Relaxed structures from a DFT study of Ge on In's site at the P core of the 30° Shockley partial in InP (F-43m)

They can include metastable forms and reference structures, such as a clean host or a free molecule. Learned potentials proposed many of the starting structures, and made any amorphous part.

The defect in the dipole's cell (GeIn287P288, charge +1), relaxed in r2SCAN:
576
Lattice="22.3452 -20.4671 0.9988 21.172 20.4671 -0.9253 0 0 16.707" pbc="T T T"
P 13.007 9.783 -0.401
In 27.55 7.218 -0.257
P 27.514 9.777 -0.259
In 15.436 10.63 -0.271
In 29.907 10.643 -0.345
P 17.901 6.398 -0.22
P 25.143 6.374 -0.195
In 20.323 7.235 -0.189
P 20.287 9.787 -0.205
In 22.702 10.632 -0.203
P 15.467 13.19 -0.247
P 22.702 13.188 -0.165
In 17.891 14.042 -0.171
In 25.107 14.037 -0.203
In 25.221 3.818 -0.133
In 18.001 3.854 -0.141
P 17.966 16.6 -0.078
P 25.137 16.595 -0.123
In 20.388 17.47 -0.058
In 22.94 0.414 0.028
In 15.871 0.477 0.006
P 18.298 -3.833 0.211
In 27.998 -2.981 0.237
In 13.528 -3.018 0.254
P 30.531 -7.234 0.395
P 32.976 -3.743 0.37
In 11.177 -6.576 0.471
In 32.95 -6.322 0.486
P 11.224 -4.048 0.459
P 8.738 -7.277 0.613
In 6.35 -3.004 0.727
In 35.417 -2.927 0.85
P 6.441 -0.436 0.825
In 4.088 0.466 0.972
P 42.967 -0.44 1.098
In 40.571 0.426 1.167
P 4.417 3.001 1.244
P 35.62 -0.395 1.28
In 6.859 3.841 1.307
P 6.926 6.392 1.421
P 10.009 -0.617 1.527
In 35.926 3.885 1.518
P 35.969 6.438 1.557
In 9.369 7.191 1.618
P 33.521 3.127 1.689
In 31.146 7.287 1.701
P 31.13 9.837 1.727
In 11.797 10.672 1.669
P 11.91 2.941 1.759
P 14.252 6.396 1.777
P 28.762 6.386 1.826
P 16.658 9.793 1.829
In 26.314 10.629 1.836
In 14.321 3.848 1.877
In 28.827 3.824 1.888
P 21.526 6.378 1.907
In 16.679 7.239 1.861
In 23.94 7.225 1.894
P 23.906 9.782 1.882
In 19.079 10.638 1.883
P 19.095 13.195 1.92
P 26.31 13.189 1.871
In 21.509 14.047 1.934
P 31.262 -0.455 1.979
P 19.189 2.978 1.968
P 26.427 2.968 1.959
In 21.605 3.824 1.975
P 21.572 16.605 2.025
In 23.981 17.47 1.994
P 24.17 -0.442 2.114
In 12.249 0.437 2.125
In 19.325 0.428 2.127
In 26.574 0.413 2.074
P 16.905 -0.423 2.169
P 19.532 -17.48 2.298
In 21.937 -16.618 2.251
P 22.006 -14.06 2.337
In 24.419 -13.209 2.344
In 21.996 -6.393 2.342
P 21.927 -3.837 2.267
In 17.096 -2.977 2.294
In 24.343 -2.993 2.274
In 33.508 0.659 2.332
In 17.198 -13.191 2.399
P 24.445 -10.651 2.374
P 17.2 -10.634 2.428
In 19.609 -9.793 2.377
In 26.865 -9.806 2.42
P 19.582 -7.236 2.361
P 26.856 -7.248 2.388
In 14.742 -6.382 2.435
P 14.688 -3.808 2.384
P 29.233 -3.842 2.359
In 9.97 -3.089 2.437
In 31.653 -2.952 2.395
In 29.28 -6.398 2.463
P 31.734 -10.7 2.562
In 12.373 -9.817 2.561
P 12.353 -7.259 2.6
P 34.165 -7.222 2.602
In 7.536 -6.428 2.71
In 36.599 -6.398 2.829
P 7.57 -3.869 2.763
In 7.835 0.454 2.769
P 36.66 -3.84 2.919
In 39.106 -3.007 3.016
P 2.999 -0.437 3.082
P 39.373 -0.458 3.235
In 0.602 0.435 3.152
In 36.981 0.374 3.349
P 8.148 2.94 3.376
P 37.1 2.96 3.571
P 10.591 6.315 3.742
In 34.773 7.27 3.661
In 10.597 3.739 3.781
In 32.379 3.986 3.805
P 32.343 6.516 3.793
In 13.006 7.224 3.847
P 13.009 9.792 3.779
In 29.924 10.658 3.827
In 27.557 7.235 3.916
P 27.524 9.793 3.916
In 15.435 10.644 3.907
P 15.457 13.204 3.931
P 15.535 2.979 3.992
P 30.035 2.966 3.964
In 17.963 3.827 4.04
In 25.22 3.821 4.04
P 17.893 6.381 3.959
P 25.151 6.378 3.979
In 20.314 7.227 3.991
P 20.289 9.784 3.972
In 22.704 10.635 3.974
P 22.717 13.195 4.011
In 17.883 14.046 4.011
In 25.126 14.053 3.974
In 30.121 0.385 4.107
P 22.815 2.97 4.07
P 17.947 16.602 4.111
P 25.196 16.616 4.053
In 20.367 17.467 4.122
P 27.728 -0.455 4.2
P 20.559 -0.435 4.205
In 15.657 0.436 4.243
In 22.962 0.418 4.188
P 23.138 -17.474 4.335
In 25.555 -16.612 4.34
In 20.713 -2.987 4.346
In 18.318 -16.626 4.396
P 25.633 -14.056 4.434
In 20.795 -13.207 4.431
P 23.206 -7.242 4.439
In 18.372 -6.39 4.448
P 18.306 -3.833 4.378
P 25.562 -3.847 4.382
In 27.984 -2.997 4.422
P 13.215 -0.424 4.359
P 18.388 -14.061 4.474
In 28.055 -13.207 4.503
P 20.811 -10.646 4.465
P 28.094 -10.647 4.519
In 15.996 -9.787 4.522
In 23.226 -9.8 4.459
P 15.964 -7.227 4.51
In 25.628 -6.403 4.466
P 32.991 -3.731 4.543
In 13.469 -2.977 4.472
P 13.6 -10.651 4.616
In 30.523 -9.803 4.631
P 30.536 -7.23 4.57
In 11.107 -6.351 4.659
In 32.955 -6.314 4.661
P 11.05 -3.75 4.661
P 8.73 -7.252 4.789
In 6.436 -2.992 4.896
In 35.458 -2.969 5.02
P 6.762 -0.433 4.971
In 4.305 0.429 5.124
In 33.594 0.653 5.131
P 42.892 -0.441 5.281
In 40.499 0.43 5.367
P 4.451 2.982 5.412
P 35.842 -0.471 5.482
In 6.883 3.82 5.465
P 6.937 6.38 5.587
In 35.953 3.895 5.676
P 35.977 6.446 5.737
In 9.365 7.211 5.798
In 11.797 10.679 5.846
P 33.566 3.105 5.861
In 31.138 7.296 5.899
P 31.125 9.842 5.908
P 11.849 2.889 5.951
In 28.814 3.828 6.03
P 14.234 6.366 5.956
P 28.755 6.389 5.999
In 16.663 7.224 6.033
P 16.651 9.782 6.001
In 26.31 10.619 6.013
P 19.191 2.977 6.138
P 26.416 2.967 6.133
In 14.279 3.807 6.051
In 21.605 3.823 6.15
P 21.527 6.376 6.083
In 23.94 7.22 6.068
P 23.902 9.776 6.059
In 19.074 10.63 6.057
P 19.096 13.187 6.092
P 26.297 13.175 6.054
In 21.509 14.045 6.104
In 23.983 17.478 6.15
P 31.47 -0.384 6.181
P 21.575 16.604 6.189
P 16.953 -0.432 6.291
P 24.134 -0.446 6.303
In 19.354 0.428 6.274
In 26.53 0.412 6.273
In 21.925 -16.615 6.428
P 19.516 -17.478 6.474
P 22.002 -14.057 6.512
In 24.416 -13.2 6.52
P 24.448 -10.642 6.549
P 19.574 -7.23 6.543
In 21.989 -6.392 6.522
P 14.699 -3.844 6.535
P 21.916 -3.836 6.45
P 29.261 -3.822 6.532
In 17.096 -2.985 6.457
In 24.333 -2.996 6.454
In 17.204 -13.18 6.573
P 17.196 -10.622 6.609
In 19.607 -9.788 6.557
In 26.871 -9.798 6.599
P 26.868 -7.238 6.564
In 14.75 -6.404 6.603
In 29.294 -6.385 6.64
In 31.683 -2.909 6.571
In 12.105 0.408 6.588
P 31.733 -10.686 6.743
In 12.371 -9.824 6.695
P 12.354 -7.271 6.684
P 34.163 -7.217 6.78
In 7.523 -6.452 6.899
In 9.922 -3.098 6.899
In 36.597 -6.399 7.02
P 7.527 -3.902 6.987
P 36.649 -3.843 7.128
In 39.087 -2.991 7.206
P 3.012 -0.427 7.175
In 7.684 0.449 7.216
In 0.612 0.437 7.27
P 39.317 -0.439 7.457
In 36.922 0.453 7.603
P 8.092 2.965 7.582
P 9.933 -0.628 7.744
P 37.101 3.009 7.76
In 34.76 7.28 7.836
P 10.579 6.322 7.921
In 10.553 3.749 7.955
In 32.365 3.902 7.953
P 32.351 6.458 7.959
In 12.999 7.223 8.02
P 13.008 9.791 7.955
In 29.905 10.638 8.009
P 29.998 2.999 8.128
P 17.896 6.39 8.133
In 27.548 7.214 8.097
P 20.284 9.783 8.149
P 27.511 9.772 8.095
In 15.437 10.635 8.083
P 15.468 13.194 8.107
In 30.176 0.45 8.21
P 15.556 2.978 8.158
P 22.809 2.965 8.249
In 17.971 3.842 8.206
In 25.218 3.815 8.221
P 25.141 6.37 8.159
In 20.317 7.229 8.165
In 22.698 10.627 8.151
P 22.697 13.184 8.189
In 17.892 14.044 8.182
In 25.101 14.032 8.151
P 25.126 16.588 8.233
P 27.78 -0.438 8.342
P 17.966 16.601 8.275
In 20.389 17.471 8.295
P 20.517 -0.432 8.403
In 15.85 0.447 8.403
In 22.93 0.412 8.382
P 23.142 -17.475 8.501
In 25.561 -16.613 8.499
In 20.696 -2.984 8.527
P 13.51 -0.472 8.549
In 18.33 -16.616 8.58
P 25.634 -14.058 8.601
In 20.799 -13.204 8.609
P 20.817 -10.644 8.638
In 23.231 -9.798 8.636
P 23.214 -7.24 8.611
In 18.358 -6.387 8.63
In 25.633 -6.395 8.639
P 18.284 -3.827 8.563
P 25.574 -3.839 8.552
In 27.997 -2.983 8.589
P 18.392 -14.054 8.65
In 28.061 -13.222 8.671
P 28.094 -10.659 8.695
In 15.979 -9.784 8.705
P 15.945 -7.22 8.704
P 32.977 -3.744 8.724
In 13.539 -3.031 8.652
P 13.573 -10.628 8.791
In 30.521 -9.809 8.816
P 30.532 -7.236 8.752
In 11.171 -6.576 8.825
In 32.951 -6.323 8.842
P 11.223 -4.058 8.825
P 8.733 -7.285 8.966
In 6.339 -3.01 9.079
In 35.418 -2.927 9.203
P 6.388 -0.446 9.204
In 4.055 0.469 9.338
P 42.968 -0.438 9.449
In 40.571 0.426 9.519
P 35.622 -0.394 9.633
P 4.407 3.001 9.601
In 6.853 3.834 9.656
P 6.923 6.386 9.782
In 35.927 3.885 9.87
P 35.968 6.438 9.908
P 9.96 -0.649 9.988
P 33.522 3.126 10.042
In 9.363 7.185 9.992
In 11.796 10.668 10.027
P 11.897 2.918 10.095
P 14.245 6.383 10.127
In 31.145 7.283 10.054
P 31.128 9.832 10.08
In 14.305 3.832 10.209
In 28.827 3.822 10.241
P 28.761 6.384 10.18
In 16.672 7.231 10.21
In 23.935 7.22 10.248
P 16.653 9.786 10.182
P 23.9 9.776 10.236
In 19.075 10.634 10.236
In 26.309 10.621 10.19
P 26.3 13.178 10.224
P 31.262 -0.455 10.331
P 19.18 2.974 10.315
P 26.427 2.966 10.312
In 21.598 3.82 10.327
P 21.521 6.374 10.261
P 19.091 13.191 10.274
In 21.505 14.044 10.288
In 23.974 17.467 10.348
In 26.575 0.412 10.424
P 21.566 16.602 10.38
P 24.172 -0.444 10.463
In 19.331 0.427 10.501
In 21.937 -16.618 10.603
P 21.927 -3.838 10.616
In 24.342 -2.994 10.624
P 16.914 -0.426 10.564
In 12.201 0.417 10.553
P 19.531 -17.48 10.65
P 22.005 -14.06 10.688
In 17.198 -13.191 10.749
In 24.42 -13.21 10.695
P 24.444 -10.651 10.726
In 19.609 -9.794 10.728
P 19.581 -7.236 10.709
P 26.856 -7.248 10.74
In 21.995 -6.394 10.693
P 29.232 -3.842 10.711
In 17.097 -2.979 10.66
In 31.653 -2.952 10.748
In 33.508 0.659 10.685
P 17.199 -10.634 10.777
In 26.865 -9.806 10.772
In 14.743 -6.388 10.809
In 29.279 -6.399 10.817
P 14.691 -3.816 10.782
In 9.949 -3.122 10.802
P 31.732 -10.704 10.93
In 12.375 -9.829 10.912
P 12.357 -7.276 10.946
P 34.164 -7.225 10.959
In 7.526 -6.444 11.062
P 7.55 -3.89 11.119
In 7.805 0.419 11.14
In 36.598 -6.4 11.184
P 36.659 -3.841 11.274
In 39.106 -3.008 11.371
P 2.977 -0.44 11.447
In 0.586 0.436 11.512
P 39.374 -0.458 11.589
In 36.981 0.374 11.703
P 8.122 2.912 11.736
P 37.1 2.959 11.924
In 34.773 7.265 12.015
In 10.572 3.675 12.114
P 10.593 6.264 12.118
P 32.343 6.514 12.147
P 13.004 9.772 12.135
In 32.379 3.984 12.158
In 13.002 7.2 12.201
In 29.921 10.65 12.181
P 15.523 2.969 12.338
P 30.035 2.966 12.317
P 17.884 6.371 12.312
P 25.15 6.377 12.333
In 20.308 7.222 12.345
In 27.556 7.232 12.269
P 20.284 9.778 12.325
P 27.521 9.79 12.269
In 15.429 10.633 12.261
In 22.7 10.631 12.328
P 15.454 13.195 12.285
In 25.122 14.047 12.327
P 22.815 2.969 12.42
In 17.963 3.818 12.39
In 25.22 3.821 12.392
P 22.713 13.191 12.365
In 17.879 14.04 12.365
P 25.189 16.611 12.408
In 22.979 0.418 12.543
In 30.122 0.385 12.46
P 17.943 16.598 12.466
In 20.363 17.464 12.478
P 27.73 -0.454 12.552
P 20.581 -0.44 12.561
In 15.656 0.44 12.634
P 23.132 -17.474 12.69
In 18.317 -16.627 12.749
In 25.549 -16.61 12.695
P 18.32 -3.842 12.732
P 25.563 -3.847 12.733
In 20.725 -2.992 12.701
P 18.387 -14.062 12.825
P 25.627 -14.055 12.789
In 20.795 -13.209 12.783
P 20.811 -10.648 12.815
In 23.226 -9.801 12.811
P 23.207 -7.243 12.79
In 18.38 -6.399 12.803
In 25.627 -6.403 12.817
In 27.984 -2.996 12.774
In 28.048 -13.205 12.857
P 28.091 -10.646 12.873
In 15.999 -9.799 12.877
P 15.973 -7.243 12.87
P 30.534 -7.229 12.926
P 32.99 -3.732 12.897
In 13.458 -2.994 12.867
P 13.136 -0.408 12.88
P 13.601 -10.657 12.97
In 30.52 -9.802 12.991
In 11.112 -6.394 13.007
In 32.953 -6.315 13.016
P 11.057 -3.8 12.999
P 8.726 -7.261 13.142
In 6.427 -3.004 13.249
P 6.737 -0.444 13.334
In 35.457 -2.97 13.374
In 4.289 0.428 13.482
In 33.595 0.652 13.484
P 42.886 -0.443 13.643
In 40.494 0.429 13.724
P 35.843 -0.472 13.836
P 4.446 2.981 13.768
In 6.875 3.827 13.814
P 6.931 6.383 13.941
In 35.953 3.894 14.03
P 35.977 6.444 14.093
P 33.565 3.103 14.215
In 9.363 7.197 14.155
In 11.795 10.672 14.199
P 14.216 6.323 14.313
In 31.138 7.294 14.253
P 31.126 9.84 14.262
P 11.882 2.708 14.371
In 14.305 3.759 14.425
In 28.815 3.829 14.384
P 21.529 6.378 14.435
P 28.756 6.389 14.353
In 16.651 7.202 14.387
In 23.943 7.223 14.421
P 16.643 9.764 14.355
P 23.905 9.78 14.412
In 19.067 10.621 14.411
In 26.314 10.624 14.367
P 19.092 13.18 14.445
P 26.305 13.183 14.407
P 31.47 -0.383 14.535
P 19.196 2.977 14.489
P 26.417 2.968 14.486
In 21.612 3.825 14.501
In 21.506 14.041 14.458
P 21.573 16.6 14.544
In 23.98 17.476 14.504
P 16.982 -0.443 14.639
In 19.381 0.43 14.624
In 26.538 0.413 14.627
P 24.144 -0.447 14.658
P 19.514 -17.479 14.829
In 21.922 -16.615 14.783
P 21.925 -3.84 14.805
In 17.118 -2.998 14.811
In 24.34 -2.996 14.808
P 21.999 -14.056 14.867
In 17.205 -13.188 14.927
In 24.411 -13.198 14.875
P 24.445 -10.641 14.903
In 19.61 -9.794 14.911
P 19.581 -7.237 14.897
P 26.866 -7.237 14.917
In 21.995 -6.396 14.876
P 14.723 -3.862 14.892
P 29.259 -3.819 14.885
In 31.682 -2.908 14.924
Ge 12.12 0.382 14.945
P 17.201 -10.631 14.964
In 26.867 -9.796 14.953
P 12.36 -7.282 15.042
In 14.759 -6.426 14.96
In 29.291 -6.381 14.993
P 31.732 -10.698 15.097
In 12.375 -9.835 15.052
P 34.161 -7.223 15.133
In 9.952 -3.124 15.208
In 7.533 -6.443 15.252
P 7.544 -3.885 15.339
In 36.595 -6.402 15.373
P 36.647 -3.846 15.481
P 3.01 -0.429 15.535
In 7.714 0.477 15.53
In 39.085 -2.993 15.56
In 0.611 0.437 15.629
P 39.314 -0.441 15.814
P 8.104 2.979 15.93
P 10.028 -0.601 15.978
In 36.92 0.453 15.958
P 37.1 3.009 16.115
In 34.76 7.279 16.193
In 10.573 3.707 16.34
In 32.365 3.901 16.307
P 10.59 6.286 16.261
P 32.352 6.457 16.313
In 13 7.214 16.376
P 15.583 2.999 16.532
P 29.998 2.999 16.483
In 30.177 0.451 16.565
P 22.812 2.967 16.603
P 13.476 -0.399 16.723
P 27.782 -0.437 16.699
P 20.53 -0.433 16.753
P 23.141 -17.474 16.855
In 18.33 -16.617 16.936
In 25.56 -16.613 16.855
P 25.576 -3.839 16.909
In 20.707 -2.986 16.88
P 18.392 -14.055 17.007
P 25.631 -14.057 16.955
In 20.798 -13.205 16.965
In 28.055 -13.218 17.025
P 28.092 -10.655 17.047
P 20.818 -10.645 16.995
In 23.231 -9.798 16.992
P 23.215 -7.24 16.968
In 18.366 -6.393 16.983
In 25.634 -6.395 16.994
In 15.984 -9.795 17.059
P 15.955 -7.234 17.056
P 13.574 -10.628 17.151
In 30.519 -9.806 17.163
